amorphous HfO2 surface with 6.7 OH groups per nm² after bis(tert-butylimido)bis(dimethylamido)molybdenum reacts with O-H* to form O-Mo(NtBu)2(NMe2)* and release dimethylamine, H2 adsorbed, surface cell area 2.39 nm² | r²SCAN+rVV10 (remark: one patch of a glass that a learned potential made; the reference surface relaxed to a lower form) | nearest-neighbour distance from the molecule's H to surface O: 2.57 Å | sum of the Bader net atomic charges over the adsorbed molecule: -0.01 e